Simulation summary

r2SCAN predicts that EuBrF (space group R-3m) (remark: the magnetic order is undecided) has a net moment of 2.33 μB per atom.
r2SCAN predicts that VLuSr2O6 (space group Cmc2_1) has a bulk modulus of 61 GPa.
r²SCAN+rVV10 gives ordered BaTe0.5Se1.5 (space group C2) a net moment of 0.00 μB per atom.
BEEF-vdW against the same mixture gives Al2Si2O7 (space group P-31m) (compare: mixture) an energy in BEEF-vdW above the mixture of its competing phases of 28 meV per atom.
r2SCAN gives PtLaGe (space group P-6m2) an energy of formation of -1.18 eV per atom.
r2SCAN predicts that Al2Sr3Ge2 (space group Immm) has a density of 3.87 g/cm³, an energy above competing phases of -55 meV/atom, a cohesive energy of 3.51 eV/atom and a states at Fermi level of 0.27 per eV per atom.
r2SCAN predicts that GdCu5In (space group Pnma) (remark: the magnetic order is undecided) has a largest atomic moment of 7.07 μB, a magnetisation of 0.00 T, a size of the spin polarisation at Fermi level of 0.0 % and a lead of parallel spins over the best other order of -1 meV per magnetic atom.
r2SCAN gives Al8Au4Ca (space group I4/mmm) an energy of formation of -0.33 eV per atom.
r2SCAN gives Bi3PtRhSb (space group C2/m) a shear modulus of 14 GPa and a Young's modulus of 38 GPa.
r²SCAN+U gives NaMn2F6 (space group Pc) a volume of 13.1 Å³ per atom.
r²SCAN+rVV10 gives Mo2W2O11Cl2 (space group C2) a bulk modulus of 42 GPa.
HSE06 gives Na3LiW2O8 (space group R-3m) a computed band gap of 6.80 eV.
r2SCAN predicts that NaBiO2 (space group P21/c) has a net moment of 0.00 μB per atom.
r²SCAN+U predicts that Co2KO3 (space group Cc) has a net moment of 0.17 μB per atom.
r2SCAN predicts that VTl3O4 (space group P6_3mc) has a density of 7.24 g/cm³, an energy above competing phases of 78 meV/atom and a cohesive energy of 4.39 eV/atom.
r2SCAN gives CoF3 (space group R-3c) a density of 4.01 g/cm³, an energy above competing phases of -120 meV/atom and a cohesive energy of 4.00 eV/atom. Experiment gives CoF3 (R-3c) a density of 3.88 g/cm³ (hexagonal) and a cohesive energy of 3.77 eV per atom (heats of formation).
r2SCAN predicts that OsLi6RbO6 (space group R-3m) has a density of 4.92 g/cm³, an energy above competing phases of -32 meV/atom and a cohesive energy of 4.38 eV/atom.
r2SCAN predicts that Be2CuEu3Ge3 (space group P-6m2) has a largest atomic moment of 6.76 μB, a magnetisation of 1.29 T, a size of the spin polarisation at Fermi level of 87 % and a lead of parallel spins over the best other order of 0.0 meV per magnetic atom.
HSE06 predicts that ordered PdI2.5Br0.5 (space group P-1) has a computed least direct gap of 0.34 eV.
r2SCAN gives Y6Se9S2 (space group Pm) a density of 5.49 g/cm³, an energy above competing phases of 57 meV/atom and a cohesive energy of 5.06 eV/atom.
PBE gives BeCoTbSi (space group Cmcm) an energy of formation of -0.52 eV per atom.
the Bethe-Salpeter equation (on r²SCAN's bands, from HSE06's gap) gives wurtzite BeO (space group P6_3mc) (gap: HSE06) a photon energy of the first bright exciton (counted from HSE06's gap) of 8.83 eV.
r²SCAN+rVV10 gives MoO2-type TcO2 a net moment of 0.00 μB per atom.
HSE06 predicts that Ag2SiF6 (space group Fm-3m) has a volume of 13.4 Å³ per atom.